First-principles data

PBE0-D3(BJ)//ωB97X-D3(BJ) gives the reaction IrCl(CO)3(g) + e⁻ → Ir(CO)3⁺(g) + Cl(g) + 2e⁻ (remark: not checked against measurements) an Eth (thermochemical, 0 K) of 11.70 eV.

CCSD(T)//ωB97X-D3(BJ) gives the gas-phase dissociative ionization e⁻ + HfMeCl → HfMe⁺ + Cl + 2 e⁻ (remark: not checked against measurements; spin-contaminated) an Eth (thermochemical, 0 K) of 11.60 eV.